* diffusion of the W vacancy along the (103)[010] symmetric tilt grain boundary in C11b WSi2: PBEsol (remark: not checked against measurements) point-defect segregation energy from bulk WSi₂ (negative if exothermic) -0.82 eV